Simulation summary

## La<sub>2</sub>N<sub>2</sub>Se [C2/c]
r²SCAN results
average QTAIM atomic volume of La: 20.6 Å^3
average QTAIM atomic volume of N: 13.3 Å^3
average QTAIM atomic volume of Se: 32.8 Å^3

## Fe<sub>4</sub>Ir<sub>5</sub>Zn intermetallic [P4/mmm]
r²SCAN results
average QTAIM atomic volume of Fe: 9.1 Å^3
average QTAIM atomic volume of Ir: 17.6 Å^3
average QTAIM atomic volume of Zn: 9.5 Å^3

## Cr<sub>3</sub>Pd<sub>12</sub>Au intermetallic [P4/mmm]
r²SCAN results
average QTAIM atomic volume of Cr: 10.6 Å^3
average QTAIM atomic volume of Pd: 15.8 Å^3
average QTAIM atomic volume of Au: 17.3 Å^3

## Te2SO4F6 [P212121]
r²SCAN results
average QTAIM atomic volume of Te: 15.4 Å^3
average QTAIM atomic volume of S: 3.5 Å^3
average QTAIM atomic volume of O: 15.5 Å^3
average QTAIM atomic volume of F: 16.0 Å^3

## Ca<sub>2</sub>Ir<sub>2</sub>In<sub>3</sub>Al intermetallic [Cm]
r²SCAN results
average QTAIM atomic volume of Ca: 14.0 Å^3
average QTAIM atomic volume of Ir: 30.5 Å^3
average QTAIM atomic volume of In: 24.2 Å^3
average QTAIM atomic volume of Al: 11.8 Å^3

## C6H4BF3O2 [P21/c]
r2SCAN+rVV10 results
average QTAIM atomic volume of C: 9.8 Å^3
average QTAIM atomic volume of H: 3.6 Å^3
average QTAIM atomic volume of B: 2.0 Å^3
average QTAIM atomic volume of O: 16.6 Å^3
average QTAIM atomic volume of F: 14.6 Å^3

## C<sub>12</sub>H<sub>5</sub>Cl<sub>2</sub>F<sub>4</sub>Hg<sub>2</sub>NO<sub>2</sub> [P2<sub>1</sub>]
r2SCAN+rVV10 results
average QTAIM atomic volume of N: 7.1 Å^3
average QTAIM atomic volume of H: 6.5 Å^3
average QTAIM atomic volume of Hg: 24.1 Å^3
average QTAIM atomic volume of C: 9.7 Å^3
average QTAIM atomic volume of O: 15.4 Å^3
average QTAIM atomic volume of Cl: 28.6 Å^3

## SrAuIn [P-6m2]
r²SCAN results
average QTAIM atomic volume of Sr: 19.9 Å^3
average QTAIM atomic volume of Au: 33.6 Å^3
average QTAIM atomic volume of In: 29.5 Å^3

## Sc<sub>2</sub>Ni<sub>8</sub>P (scandium nickel phosphide) [Amm2]
r²SCAN results
average QTAIM atomic volume of Sc: 10.7 Å^3
average QTAIM atomic volume of Ni: 12.9 Å^3
average QTAIM atomic volume of P: 15.3 Å^3

## Cs<sub>4</sub>BiH (cesium bismuth hydride) [C2/c]
r2SCAN+rVV10 results
average QTAIM atomic volume of Cs: 43.6 Å^3
average QTAIM atomic volume of Bi: 75.7 Å^3
average QTAIM atomic volume of H: 20.0 Å^3

## La<sub>8</sub>Al<sub>2</sub>Sn intermetallic [Immm]
r²SCAN results
average QTAIM atomic volume of La: 30.0 Å^3
average QTAIM atomic volume of Al: 34.7 Å^3
average QTAIM atomic volume of Sn: 41.4 Å^3

## Bi<sub>2</sub>Zr<sub>2</sub>O<sub>7</sub> (bismuth zirconium oxide) [P2<sub>1</sub>]
r²SCAN results
average QTAIM atomic volume of Bi: 18.7 Å^3
average QTAIM atomic volume of Zr: 10.2 Å^3
average QTAIM atomic volume of O: 14.4 Å^3

## TiSb<sub>3</sub>S<sub>8</sub> [R-3m]
r2SCAN+rVV10 results
average QTAIM atomic volume of Ti: 9.1 Å^3
average QTAIM atomic volume of Sb: 16.7 Å^3
average QTAIM atomic volume of S: 26.9 Å^3

## Ta<sub>2</sub>Cr<sub>2</sub>CoNi intermetallic [Amm2]
r²SCAN results
average QTAIM atomic volume of Ta: 14.9 Å^3
average QTAIM atomic volume of Cr: 11.7 Å^3
average QTAIM atomic volume of Co: 12.7 Å^3
average QTAIM atomic volume of Ni: 13.2 Å^3

## ordered Bi<sub>2</sub>Te<sub>2.5</sub>S<sub>0.5</sub> [Cm]
r2SCAN+rVV10 results
average QTAIM atomic volume of Bi: 26.5 Å^3
average QTAIM atomic volume of Te: 39.5 Å^3
average QTAIM atomic volume of S: 32.4 Å^3

## Y<sub>3</sub>Sc<sub>4</sub>Se<sub>8</sub> (yttrium scandium selenide) [C2/m]
r²SCAN results
average QTAIM atomic volume of Y: 15.2 Å^3
average QTAIM atomic volume of Sc: 11.9 Å^3
average QTAIM atomic volume of Se: 32.1 Å^3